shorted metal-ferroelectric-metal structure of Pca2_1 Hf0.5Zr0.5O2(001) with Ti-terminated TiN(111) as top and bottom electrodes, 8 cation planes thick, ordered alloy, rock-salt TiN strained to fit the film, abrupt single-domain model, polarization counted from cubic fluorite, with W in place of the metal of the electrode's first plane at its top interface, at the bottom electrode by PBEsol on r2SCAN+rVV10 geometries (remark: the same calculation in r2SCAN+rVV10 missed its lab check; includes any change in the interface's bonding) → n-type SBH difference between polarization states (away from minus toward the electrode) 0.49 eV
shorted metal-ferroelectric-metal structure of Pca2_1 Hf0.5Zr0.5O2(001) with Ta-terminated TaN(111) as top and bottom electrodes, 8 cation planes thick, ordered alloy, rock-salt TaN strained to fit the film, abrupt single-domain model, polarization counted from cubic fluorite, with 1/2 N added for each outermost cation at its top interface, at the top electrode by LDA on r2SCAN+rVV10 geometries (remark: the same calculation in r2SCAN+rVV10 missed its lab check; an electrode reconstructed; includes any change in the interface's bonding) → n-type SBH difference between polarization states (away from minus toward the electrode) 0.11 eV
short-circuited Mo(110)/Pca2_1-Hf0.5Zr0.5O2(001)/Mo(110) heterostructure, 8 cation planes thick, ordered alloy, bcc Mo strained to fit the film, abrupt single-domain model, polarization counted from cubic fluorite, with Ta in place of all the outermost cations and 1/2 O added for each outermost cation at its top interface, at the bottom electrode by PBEsol on r2SCAN+rVV10 geometries (remark: the same calculation in r2SCAN+rVV10 missed its lab check; includes any change in the interface's bonding) → n-type SBH difference between polarization states (away from minus toward the electrode) 0.09 eV
short-circuited W(110)/Pca2_1-Hf0.5Zr0.5O2(001)/W(110) heterostructure, 8 cation planes thick, ordered alloy, bcc W strained to fit the film, abrupt single-domain model, polarization counted from cubic fluorite, with Ti in place of all the outermost cations at its top interface, at the top electrode by r2SCAN+rVV10 (remark: this method missed its lab check; includes any change in the interface's bonding) → n-type SBH difference between polarization states (away from minus toward the electrode) -0.36 eV, effective electrode screening length (λ_eff) -0.027 angstrom